Crystal  Symmetry  Theory  Result  lab value
monoclinic Nb<sub>6</sub>C<sub>5</sub>  -  r2SCAN meta-GGA  imaginary part of the interband dielectric function averaged over 800–2500 nm 44.4; volume-normalized absorption cross-section of a small spherical particle in water, averaged over λ = 700–1350 nm 3.9 μm² per μm³; volume-normalized absorption cross-section of a small spherical particle in water, averaged over λ = 400–700 nm 14.2 μm² per μm³  -
RbTlI2Br2  I4mm  r2SCAN meta-GGA  volume per atom 43 Å3/atom  -
TlNbO<sub>3</sub>  Pm-3m  r²SCAN, averaged at 300 K  average effective mass of holes 0.51 m0  -
BaAc<sub>2</sub>PtO<sub>5</sub>  C2/m  r2SCAN meta-GGA  volume per atom 18 Å3/atom  -
InCrSn<sub>2</sub>Se<sub>6</sub>  P-31m  r²SCAN+rVV10  crystallographic density D<sub>x</sub> 5.47 g/cm³; energy above the convex hull of competing phases 72 meV atom⁻¹; crystal binding energy relative to isolated atoms 3.49 eV atom⁻¹; DOS(E<sub>F</sub>) 0.20 per eV per atom  -
Zr<sub>3</sub>GeO<sub>8</sub>  I-42m  DFT (PBEsol)  maximum thickness-shear mode (TSM) coupling k² 35.9 %; largest transverse piezoelectric stress coefficient e<sub>31</sub>,f of a film clamped in plane 3.58 C/m²; largest ratio of the squared effective piezoelectric coefficient e<sub>31</sub>,f to the absolute permittivity 45.7 GPa  -
Pd<sub>4</sub>S  P-42<sub>1</sub>c  r²SCAN+rVV10  volume per atom 15 Å3/atom  -
rock-salt NaCl  Fm-3m  r2SCAN meta-GGA  ε<sub>∞</sub> 2.43  electronic permittivity 2.25 (cubic)
ordered Hf<sub>0.5</sub>Zr<sub>0.5</sub>O<sub>2</sub>  Pc  r²SCAN, of the electrons alone, at long wavelengths  refractive index n 2.207; double refraction 0.059  -
Li<sub>2</sub>AuIn  F-43m  r2SCAN meta-GGA  net magnetic moment μ 0.0 Bohr magnetons per atom  -
RhIn2  Fm-3m  DFT (PBEsol)  300 K nanowire resistivity for a square cross section 8 nm on a side 20.2 μΩ-cm  -
NaInCl2  P4/mmm  r²SCAN+rVV10  volume per atom 28 Å3/atom  -